Simulation summary

DFT (r2SCAN) run on Al2Cu2STe3 in C2, No. 5 finished: ΔE_f = -0.53 eV atom⁻¹
DFT (r2SCAN) run on Be8Co in I4/mmm, No. 139 finished: calculated density = 2.99 g/cm3, decomposition energy (negative if stable) = 25 meV atom⁻¹, cohesion energy = 3.98 eV atom⁻¹, density of states at the Fermi level = 0.15 per eV per atom
Meep, on r2SCAN run on CaNiZn in P-62m, No. 189 finished: WGP ER (λ = 248 nm) = 12.0 dB, WGP transmittance at 248 nm = 36 %
r2SCAN+rVV10 run on Bi4In2Se9 in P-3c1 finished: max. principal κ_L (300 K, BTE, r2SCAN) = 0.88 W/m·K